K2NaVO8 (space group I-42m) by r2SCAN meta-GGA (remark: doubtful: the cell and its end members may not have kept one structure) → energy of mixing from K3VO8 and Na3VO8 in the I-42m structure 25.06 meV/atom